First-principles data

Cs2BiAsO4 [C2]
functional: PET-OMat-S+D3(BJ) (machine-learned potential)
lowest optical phonon at the zone centre (negative if imaginary): -82.08 cm⁻¹

TiPdTe2S2 [P2/m]
functional: DFT-r2SCAN
density: 5.707 g/cm³
mean distance to the nearest neighbour: 2.530 Å
lattice constant a: 6.001 Å
lattice constant b: 3.629 Å
lattice constant c: 6.329 Å
β of the conventional cell: 91.29 °